Calculated properties

- CdSiAsP (I2₁2₁2₁), neutral P vacancy defect, 32-atom supercell, referenced to the pure elements: HSE (remark: doubtful: it includes the strain energy of another functional's geometry) formation enthalpy 3.10 eV